{"compound": "CoFe3O6", "space_group": "C2", "method": "r²SCAN+U", "magnetization [T]": 0.00, "energy of the lowest non-ferromagnetic order relative to the ferromagnetic state [meV per magnetic atom]": -257}